CaLa2Te3 (Immm) was studied in r2SCAN+rVV10, where its interband ε2 averaged over 800–2500 nm equals 7.7.

AlSiPS (P3m1) was studied in hybrid DFT (HSE06), where its calculated E_gap equals 1.70 eV.

Within r2SCAN+rVV10, Cs2Pu2HfSe6 (C2/m) is found to have an electron effective mass along b of 5.8 m₀ and an electron mass parallel to the a-axis of 13 m₀.

Within DFT (r2SCAN), K5Nb(CN)8 (No. 82) is found to have a nearest-neighbour C–N distance of 1.17 Å, a nearest-neighbour Nb–C distance of 2.23 Å and a nearest-neighbour K–N distance of 2.82 Å.

Sc4IrAg (No. 216) was studied in DFT (r2SCAN), where its wavelength of the dip in reflectivity equals 420 nm and its dip reflectance equals 42 %.

Mg2Rh4AlGe (No. 123) was studied in DFT (r2SCAN), where its imaginary part of the interband dielectric function at 0.5 eV equals 21, its imaginary part of the interband dielectric function at 0.75 eV equals 19, its imaginary part of the interband dielectric function at 1 eV equals 21, its imaginary part of the interband dielectric function at 1.25 eV equals 24, its imaginary part of the interband dielectric function at 1.5 eV equals 23 and its imaginary part of the interband dielectric function at 2 eV equals 18.

Within DFT (r2SCAN), TaCo2B2 (No. 11) is found to have a formation energy from the elements of -0.43 eV atom⁻¹.

Ca3Ge (No. 11) was studied in DFT (r2SCAN), where its formation energy from the elements equals -0.43 eV atom⁻¹.

Within DFT (r2SCAN), HfCo4Ga (F-43m) is found to have a Hf spin moment magnitude (with SOC) of 0.30 μ_B, a Co spin moment magnitude (with SOC) of 1.77 μ_B and a total spin moment M_spin with spin–orbit coupling (SOC) of 6.28 μB per formula unit.

Within DFT (r2SCAN), Sr4Cu2Zn3 (No. 12) is found to have an ωp of 3.23 eV, a root-mean-square Fermi velocity of 4.41 ×10⁵ m/s, a ρλ of 22.9 ×10⁻¹⁶ Ω m², a smallest principal plasma frequency of 2.71 eV, an ωp,max of 3.86 eV and a resistivity × MFP along the best axis of 18.0 ×10⁻¹⁶ Ω m².

CuCrP2S6 (No. 14) was studied in r2SCAN+rVV10, where its electron effective mass along b equals 4.1 m₀ and its me* at 3° from a equals 8.2 m₀.

Ba5SnCl5 (No. 12) was studied in r2SCAN+rVV10, where its ωp equals 1.96 eV, its root-mean-square Fermi velocity equals 4.39 ×10⁵ m/s, its ρλ equals 57.4 ×10⁻¹⁶ Ω m², its smallest principal plasma frequency equals 1.59 eV, its ωp,max equals 2.29 eV and its resistivity × MFP along the best axis equals 43.6 ×10⁻¹⁶ Ω m².